Relaxed structures from a DFT study of Fe on Ga's site next to S on N's site in GaN (P63mc)

They can include metastable forms, forms that only their symmetry keeps from distorting, and reference structures, such as a clean host or a free molecule. Many lattices were held, and may come from another functional. Learned potentials proposed many of the starting structures, and made any amorphous part.

A supercell with the defect (1 Fe, 35 Ga, 35 N and 1 S atoms, net moment 4 μB), relaxed in r2SCAN:
72
Lattice="-7.9599 2.7574 5.1846 7.9599 -2.7574 5.1846 4.7759 8.2721 5.1846" pbc="T T T"
N -0.021 1.889 1.953
Ga -1.585 0.924 2.597
Ga 1.596 1.154 2.671
N -1.562 0.92 4.541
N 4.782 0.921 4.539
N -0.006 3.689 4.543
N 3.173 3.663 4.546
N 6.381 -1.839 4.551
N 1.599 0.946 4.581
N -3.181 3.675 4.555
Ga 4.809 -0.906 5.195
Ga -3.166 1.831 5.176
Ga 3.208 1.842 5.197
Ga -0.006 1.857 5.195
Ga 6.366 1.851 5.185
Ga -1.599 4.6 5.189
Ga 1.591 4.592 5.187
Ga 4.758 4.606 5.177
Ga 3.167 7.348 5.179
S 6.365 7.355 7.028
N 4.801 -0.907 7.128
N -3.127 1.837 7.139
N 3.203 1.824 7.128
N 0.007 1.854 7.127
N 6.354 1.86 7.136
N -4.745 4.635 7.136
N -1.594 4.601 7.139
N 1.586 4.587 7.138
N 4.738 4.559 7.135
N 7.983 4.553 7.136
N -0.023 7.337 7.127
N 3.122 7.355 7.14
Ga 0.036 9.179 7.733
Ga -1.542 0.919 7.786
Ga 1.601 0.942 7.758
Ga 4.782 0.92 7.789
Ga 7.938 0.963 7.777
Ga 3.158 3.637 7.784
Ga 9.572 3.643 7.782
Ga -3.177 3.678 7.777
Ga -0.007 3.681 7.786
Ga 6.357 3.688 7.775
Ga -1.604 6.436 7.788
Ga 1.544 6.423 7.784
Ga -4.754 6.46 7.784
Ga 4.567 6.321 7.859
Ga 8.164 6.318 7.857
N 1.593 1.004 9.667
N -0.014 3.692 9.733
N 3.189 3.675 9.728
N 6.358 3.679 9.722
N 9.529 3.67 9.729
N -1.602 6.447 9.738
N 1.594 6.41 9.73
N -3.308 9.139 9.655
N 0.128 9.13 9.656
N 4.752 6.424 9.767
N 7.99 6.423 9.768
Fe -1.586 10.007 9.967
Ga 6.369 7.355 10.347
Ga 0.026 1.838 10.36
Ga 3.165 1.825 10.359
Ga 1.594 4.58 10.366
Ga 4.769 4.574 10.377
Ga 7.948 4.571 10.378
Ga 0.007 7.352 10.36
Ga 3.157 7.365 10.374
N 1.6 4.581 12.32
N 4.783 4.593 12.311
N 3.167 7.364 12.311
N 6.373 7.352 12.31
Ga 4.753 6.428 12.918

A supercell with the defect (1 Fe, 35 Ga, 35 N and 1 S atoms, net moment 4 μB), relaxed in HSE06:
72
Lattice="-7.9599 2.7574 5.1846 7.9599 -2.7574 5.1846 4.7759 8.2721 5.1846" pbc="T T T"
N -0.02 1.889 1.954
Ga -1.585 0.923 2.597
Ga 1.595 1.162 2.674
N -1.561 0.919 4.541
N 4.782 0.921 4.539
N -0.007 3.687 4.543
N 3.172 3.662 4.545
N 6.38 -1.841 4.551
N 1.599 0.946 4.582
N -3.182 3.675 4.555
Ga 4.81 -0.906 5.195
Ga -3.166 1.828 5.174
Ga 3.208 1.843 5.196
Ga -0.006 1.856 5.194
Ga 6.365 1.852 5.183
Ga -1.599 4.599 5.188
Ga 1.589 4.59 5.185
Ga 4.755 4.607 5.175
Ga 3.166 7.344 5.176
N 4.802 -0.907 7.128
N -3.127 1.835 7.14
N 3.205 1.826 7.126
N 0.006 1.854 7.126
N 6.354 1.86 7.136
N -4.747 4.635 7.138
N -1.594 4.6 7.139
N 1.586 4.585 7.138
N 4.739 4.56 7.136
N 7.983 4.553 7.137
N -0.022 7.333 7.127
N 3.122 7.352 7.141
S 6.366 7.355 7.052
Ga 0.041 9.175 7.733
Ga -1.542 0.919 7.784
Ga 1.602 0.947 7.754
Ga 4.782 0.919 7.788
Ga 7.938 0.962 7.776
Ga 3.158 3.637 7.783
Ga 9.571 3.642 7.78
Ga -3.177 3.678 7.776
Ga -0.008 3.68 7.785
Ga 6.357 3.687 7.775
Ga -1.603 6.435 7.787
Ga 1.544 6.421 7.783
Ga -4.754 6.461 7.783
Ga 4.56 6.317 7.862
Ga 8.172 6.314 7.861
N 1.594 1.026 9.661
N -0.016 3.695 9.734
N 3.19 3.679 9.728
N 6.358 3.679 9.722
N 9.527 3.668 9.729
N -1.602 6.448 9.739
N 1.595 6.408 9.73
N -3.317 9.133 9.653
N 0.136 9.124 9.653
N 4.753 6.424 9.768
N 7.991 6.421 9.77
Fe -1.586 10.025 9.957
Ga 0.024 1.841 10.357
Ga 3.167 1.83 10.358
Ga 1.593 4.58 10.365
Ga 4.77 4.575 10.378
Ga 7.948 4.568 10.378
Ga 0.01 7.352 10.358
Ga 3.157 7.363 10.374
Ga 6.37 7.355 10.35
N 1.6 4.58 12.321
N 4.783 4.591 12.31
N 3.167 7.363 12.31
N 6.373 7.351 12.316
Ga 4.75 6.424 12.919

A supercell with the defect (1 Fe, 35 Ga, 35 N and 1 S atoms, net moment 4 μB), relaxed in PBEsol:
72
Lattice="-7.9599 2.7574 5.1846 7.9599 -2.7574 5.1846 4.7759 8.2721 5.1846" pbc="T T T"
N -0.022 1.888 1.953
Ga -1.586 0.924 2.599
Ga 1.596 1.15 2.669
N -1.566 0.92 4.543
N 4.782 0.92 4.54
N -0.006 3.689 4.544
N 3.176 3.666 4.546
N 6.381 -1.839 4.552
N 1.598 0.948 4.578
N -3.182 3.675 4.555
Ga 4.808 -0.907 5.196
Ga -3.17 1.833 5.178
Ga 3.207 1.843 5.197
Ga 6.366 1.848 5.185
Ga -0.007 1.856 5.196
Ga -1.599 4.599 5.19
Ga 1.591 4.591 5.187
Ga 4.763 4.608 5.178
Ga 3.171 7.349 5.179
S 6.365 7.356 6.996
N 4.798 -0.908 7.13
N -3.128 1.837 7.139
N 3.202 1.825 7.129
N 0.008 1.853 7.129
N 6.354 1.86 7.136
N -4.745 4.635 7.136
N -1.594 4.601 7.14
N 1.586 4.588 7.139
N 4.74 4.56 7.134
N 7.982 4.553 7.136
N -0.023 7.339 7.129
N 3.123 7.355 7.14
Ga 0.029 9.182 7.734
Ga -1.544 0.92 7.787
Ga 1.601 0.938 7.76
Ga 4.782 0.92 7.789
Ga 7.938 0.962 7.778
Ga 3.158 3.639 7.784
Ga 9.573 3.644 7.782
Ga -3.178 3.679 7.778
Ga -0.007 3.681 7.787
Ga 6.358 3.689 7.777
Ga -1.603 6.436 7.788
Ga 1.546 6.424 7.785
Ga -4.754 6.461 7.785
Ga 4.572 6.323 7.856
Ga 8.16 6.32 7.855
N 1.593 0.985 9.671
N -0.012 3.689 9.734
N 3.187 3.673 9.728
N 6.358 3.679 9.723
N 9.533 3.671 9.73
N -1.601 6.444 9.737
N 1.592 6.413 9.731
N -3.293 9.147 9.661
N 0.115 9.136 9.661
N 4.751 6.424 9.764
N 7.99 6.423 9.765
Fe -1.584 10.007 9.968
Ga 6.368 7.355 10.339
Ga 0.027 1.833 10.361
Ga 3.164 1.821 10.361
Ga 1.593 4.58 10.367
Ga 4.768 4.574 10.378
Ga 7.949 4.571 10.378
Ga 0.003 7.353 10.362
Ga 3.157 7.364 10.376
N 1.6 4.581 12.321
N 4.783 4.596 12.312
N 3.17 7.363 12.314
N 6.373 7.354 12.299
Ga 4.76 6.431 12.921

A supercell with the defect (1 Fe, 35 Ga, 35 N and 1 S atoms, net moment 4 μB), relaxed in RPBE:
72
Lattice="-7.9599 2.7574 5.1846 7.9599 -2.7574 5.1846 4.7759 8.2721 5.1846" pbc="T T T"
N -0.023 1.888 1.953
Ga -1.585 0.924 2.599
Ga 1.596 1.15 2.668
N -1.563 0.921 4.543
N 4.782 0.921 4.539
N -0.006 3.689 4.543
N 3.175 3.665 4.547
N 6.381 -1.839 4.552
N 1.599 0.946 4.579
N -3.181 3.676 4.557
Ga 4.808 -0.905 5.195
Ga -3.167 1.834 5.179
Ga 3.208 1.842 5.197
Ga 6.366 1.849 5.186
Ga -0.005 1.857 5.196
Ga -1.598 4.601 5.19
Ga 1.591 4.592 5.188
Ga 4.762 4.608 5.179
Ga 3.168 7.35 5.181
S 6.365 7.355 7.002
N 4.799 -0.907 7.129
N -3.128 1.838 7.139
N 3.203 1.823 7.128
N 0.009 1.854 7.129
N 6.353 1.861 7.136
N -4.744 4.634 7.136
N -1.593 4.602 7.14
N 1.586 4.588 7.139
N 4.74 4.56 7.134
N 7.981 4.553 7.136
N -0.024 7.339 7.128
N 3.122 7.357 7.14
Ga 0.031 9.182 7.732
Ga -1.542 0.92 7.787
Ga 1.601 0.937 7.759
Ga 4.783 0.92 7.791
Ga 7.938 0.963 7.777
Ga 3.157 3.637 7.784
Ga 9.573 3.644 7.783
Ga -3.177 3.678 7.778
Ga -0.006 3.681 7.788
Ga 6.357 3.69 7.776
Ga -1.603 6.436 7.789
Ga 1.545 6.424 7.786
Ga -4.754 6.461 7.786
Ga 4.571 6.324 7.856
Ga 8.16 6.321 7.855
N 1.593 0.988 9.672
N -0.013 3.688 9.735
N 3.188 3.672 9.729
N 6.358 3.68 9.722
N 9.531 3.671 9.73
N -1.602 6.445 9.739
N 1.592 6.41 9.731
N -3.302 9.144 9.66
N 0.124 9.133 9.659
N 4.752 6.424 9.765
N 7.989 6.424 9.766
Fe -1.584 10.004 9.963
Ga 6.368 7.355 10.338
Ga 0.027 1.833 10.362
Ga 3.164 1.82 10.361
Ga 1.593 4.578 10.367
Ga 4.768 4.574 10.377
Ga 7.948 4.571 10.378
Ga 0.003 7.353 10.362
Ga 3.155 7.365 10.375
N 1.6 4.58 12.321
N 4.783 4.595 12.312
N 3.168 7.365 12.312
N 6.373 7.354 12.299
Ga 4.758 6.432 12.918
